* La4PdAu (No. 124): r²SCAN mean Bader basin volume (La) 30.4 Å³, mean Bader basin volume (Pd) 28.7 Å³, mean Bader basin volume (Au) 31.4 Å³
* BaAuGe (No. 194): r²SCAN mean Bader basin volume (Ba) 27.9 Å³, mean Bader basin volume (Au) 30.2 Å³, mean Bader basin volume (Ge) 26.6 Å³
* Ba2UCmO6 (No. 225): r2SCAN+U mean Bader basin volume (Ba) 25.6 Å³, mean Bader basin volume (U) 14.8 Å³, mean Bader basin volume (Cm) 16.4 Å³, mean Bader basin volume (O) 15.4 Å³
* PdIn10S10 (No. 55): r2SCAN+rVV10 mean Bader basin volume (Pd) 23.1 Å³, mean Bader basin volume (In) 20.4 Å³, mean Bader basin volume (S) 27.5 Å³
* La2RuAgIn (No. 11): r²SCAN mean Bader basin volume (La) 25.0 Å³, mean Bader basin volume (Ru) 24.4 Å³, mean Bader basin volume (Ag) 30.6 Å³, mean Bader basin volume (In) 26.0 Å³
* Pd6Si5 (No. 11): r²SCAN mean Bader basin volume (Pd) 17.1 Å³, mean Bader basin volume (Si) 12.3 Å³
* Sr2Ir3Ga9 (C2/c): r²SCAN mean Bader basin volume (Sr) 16.9 Å³, mean Bader basin volume (Ir) 23.5 Å³, mean Bader basin volume (Ga) 15.7 Å³
* Ca3Pa2MgAs6 (No. 12): r2SCAN+rVV10 mean Bader basin volume (Ca) 14.1 Å³, mean Bader basin volume (Pa) 20.9 Å³, mean Bader basin volume (Mg) 6.9 Å³, mean Bader basin volume (As) 34.9 Å³
* Hg3TeO6 (No. 206): r²SCAN mean Bader basin volume (Hg) 21.7 Å³, mean Bader basin volume (Te) 8.7 Å³, mean Bader basin volume (O) 13.8 Å³
* Co3O5F (Pmn21): r2SCAN+U mean Bader basin volume (Co) 6.8 Å³, mean Bader basin volume (O) 9.8 Å³, mean Bader basin volume (F) 9.6 Å³
* La3Cu2Au3 (No. 63): r²SCAN mean Bader basin volume (La) 23.1 Å³, mean Bader basin volume (Cu) 17.8 Å³, mean Bader basin volume (Au) 28.2 Å³
* YSc2In3Se6 (No. 12): r2SCAN+rVV10 mean Bader basin volume (Y) 15.0 Å³, mean Bader basin volume (Sc) 11.0 Å³, mean Bader basin volume (In) 27.3 Å³, mean Bader basin volume (Se) 32.2 Å³
* Ba3CoRu2O9 (No. 63): r2SCAN+U mean Bader basin volume (Ba) 21.8 Å³, mean Bader basin volume (Co) 8.7 Å³, mean Bader basin volume (Ru) 9.7 Å³, mean Bader basin volume (O) 12.3 Å³
* ordered Ba0.75Sr0.25B6 (No. 123): r²SCAN mean Bader basin volume (Ba) 21.8 Å³, mean Bader basin volume (Sr) 17.0 Å³, mean Bader basin volume (B) 9.3 Å³
* AgPb2Cl6 (No. 136): r2SCAN+rVV10 mean Bader basin volume (Ag) 17.3 Å³, mean Bader basin volume (Pb) 23.5 Å³, mean Bader basin volume (Cl) 32.7 Å³
* Sr4Pd2Ag5 (No. 10): r²SCAN mean Bader basin volume (Sr) 20.1 Å³, mean Bader basin volume (Pd) 27.5 Å³, mean Bader basin volume (Ag) 29.8 Å³
* Rb3Li2UBr9 (No. 164): r2SCAN+U mean Bader basin volume (Rb) 32.1 Å³, mean Bader basin volume (Li) 4.0 Å³, mean Bader basin volume (U) 19.9 Å³, mean Bader basin volume (Br) 42.2 Å³
* NbOF3 (No. 39): r2SCAN+rVV10 mean Bader basin volume (Nb) 8.9 Å³, mean Bader basin volume (O) 14.2 Å³, mean Bader basin volume (F) 13.5 Å³
* AlCr2Te4 (No. 227): r2SCAN+rVV10 mean Bader basin volume (Al) 9.8 Å³, mean Bader basin volume (Cr) 12.7 Å³, mean Bader basin volume (Te) 38.4 Å³
* Rh5Ge3 (No. 55): r²SCAN mean Bader basin volume (Rh) 15.4 Å³, mean Bader basin volume (Ge) 12.1 Å³
* alpha-HfMo2O8: r2SCAN+rVV10 mean Bader basin volume (Hf) 10.0 Å³, mean Bader basin volume (Mo) 10.8 Å³, mean Bader basin volume (O) 16.8 Å³
* K2NaGaAs2 (No. 72): r2SCAN+rVV10 mean Bader basin volume (K) 23.7 Å³, mean Bader basin volume (Na) 9.8 Å³, mean Bader basin volume (Ga) 16.7 Å³, mean Bader basin volume (As) 43.3 Å³
* La3Ni2Au4 (No. 12): r²SCAN mean Bader basin volume (La) 21.7 Å³, mean Bader basin volume (Ni) 17.8 Å³, mean Bader basin volume (Au) 26.3 Å³
* Rb3Nd2TbTe6 (No. 12): r2SCAN+rVV10 mean Bader basin volume (Rb) 29.8 Å³, mean Bader basin volume (Nd) 21.6 Å³, mean Bader basin volume (Tb) 18.7 Å³, mean Bader basin volume (Te) 51.2 Å³
* RbK2LaI6 (R3): r2SCAN+rVV10 mean Bader basin volume (Rb) 30.0 Å³, mean Bader basin volume (K) 23.1 Å³, mean Bader basin volume (La) 23.3 Å³, mean Bader basin volume (I) 59.7 Å³
* Ca4Ag2N (I41/amd): r²SCAN mean Bader basin volume (Ca) 15.6 Å³, mean Bader basin volume (Ag) 42.1 Å³, mean Bader basin volume (N) 19.7 Å³
* Hf2V3Cr (R-3m): r²SCAN mean Bader basin volume (Hf) 16.5 Å³, mean Bader basin volume (V) 15.9 Å³, mean Bader basin volume (Cr) 17.9 Å³
* RbK2Bi (No. 225): r2SCAN+rVV10 mean Bader basin volume (Rb) 33.0 Å³, mean Bader basin volume (K) 24.6 Å³, mean Bader basin volume (Bi) 76.7 Å³
* K2NaAlAs2 (No. 72): r2SCAN+rVV10 mean Bader basin volume (K) 23.7 Å³, mean Bader basin volume (Na) 9.8 Å³, mean Bader basin volume (Al) 8.1 Å³, mean Bader basin volume (As) 47.2 Å³
* NiPaSn2S5 (No. 36): r2SCAN+rVV10 mean Bader basin volume (Ni) 12.6 Å³, mean Bader basin volume (Pa) 18.8 Å³, mean Bader basin volume (Sn) 23.7 Å³, mean Bader basin volume (S) 26.6 Å³
* GdRu2 (P63/mmc): r²SCAN mean Bader basin volume (Gd) 16.2 Å³, mean Bader basin volume (Ru) 18.8 Å³
* La6RuSb2 (No. 189): r2SCAN+rVV10 mean Bader basin volume (La) 27.7 Å³, mean Bader basin volume (Ru) 31.1 Å³, mean Bader basin volume (Sb) 40.0 Å³